At the HSE level, the (O<sub>N</sub>–Vac<sub>N</sub>) defect complex in w-aluminium nitride shows a complex binding energy (isolated defects minus complex) for O<sub>N</sub><sup>•</sup> + Vac<sub>N</sub><sup>•</sup> -> (O<sub>N</sub>-Vac<sub>N</sub>)<sup>••</sup> of -0.53 eV, a complex binding energy (isolated defects minus complex) for O<sub>N</sub><sup>•</sup> + Vac<sub>N</sub><sup>×</sup> -> (O<sub>N</sub>-Vac<sub>N</sub>)<sup>•</sup> of 0.23 eV, a complex binding energy (isolated defects minus complex) for O<sub>N</sub><sup>•</sup> + Vac<sub>N</sub>′ -> (O<sub>N</sub>-Vac<sub>N</sub>)<sup>×</sup> of 1.10 eV, a complex binding energy (isolated defects minus complex) for O<sub>N</sub><sup>×</sup> + Vac<sub>N</sub>′ -> (O<sub>N</sub>-Vac<sub>N</sub>)′ of 1.72 eV and a complex binding energy (isolated defects minus complex) for O<sub>N</sub>′ + Vac<sub>N</sub>′ -> (O<sub>N</sub>-Vac<sub>N</sub>)′′ of 1.52 eV.

According to HSE, S on O's site next to interstitial N in monoclinic HfO2 (space group P21/c) (remark: S_O–N_i(+5) can rearrange into a lower defect; S_O–N_i(+5) may not be converged; S_O–N_i can rearrange into a lower defect; N_i can rearrange into a lower defect; a level of S_O–N_i may be missing) has a complex binding energy (isolated defects minus complex) for S<sub>O</sub><sup>••</sup> + N<sub>i</sub><sup>•••</sup> -> (S<sub>O</sub>-N<sub>i</sub>)<sup>•••••</sup> of 0.28 eV.

According to r²SCAN, the (Vac<sub>O</sub>–Vac<sub>Si</sub>) defect complex in ZrSiO<sub>4</sub> (zirconium orthosilicate) (space group I4<sub>1</sub>/amd) (remark: v_O–v_Si(+2) can rearrange into a lower defect; the host may rearrange around v_O–v_Si(+2); v_O–v_Si can rearrange into a lower defect; v_Si(0) can rearrange into a lower defect; the host may rearrange around v_Si(0); v_Si can rearrange into a lower defect) has a complex binding energy (isolated defects minus complex) for Vac<sub>O</sub><sup>••</sup> + Vac<sub>Si</sub><sup>×</sup> -> (Vac<sub>O</sub>-Vac<sub>Si</sub>)<sup>••</sup> of 3.19 eV.

According to r²SCAN, Al on Si's site next to C on Si's site in beta-Si3N4 (space group P63/m) has a complex binding energy (isolated defects minus complex) for Al<sub>Si</sub><sup>×</sup> + C<sub>Si</sub><sup>×</sup> -> (Al<sub>Si</sub>-C<sub>Si</sub>)<sup>×</sup> of 0.87 eV, a complex binding energy (isolated defects minus complex) for Al<sub>Si</sub>′ + C<sub>Si</sub><sup>×</sup> -> (Al<sub>Si</sub>-C<sub>Si</sub>)′ of 0.17 eV, a complex binding energy (isolated defects minus complex) for Al<sub>Si</sub>′ + C<sub>Si</sub>′ -> (Al<sub>Si</sub>-C<sub>Si</sub>)′′ of -0.14 eV and a complex binding energy (isolated defects minus complex) for Al<sub>Si</sub>′ + C<sub>Si</sub>′′ -> (Al<sub>Si</sub>-C<sub>Si</sub>)′′′ of -0.61 eV.